DFT results

The Ga<sub>i</sub><sup>×</sup> defect in LuGaO<sub>3</sub> [C2/m] (vs. pure elements, 30 atoms/cell) was studied in PBE (remark: doubtful: it includes the strain energy of another functional's geometry), where its defect formation energy equals 3.4 eV.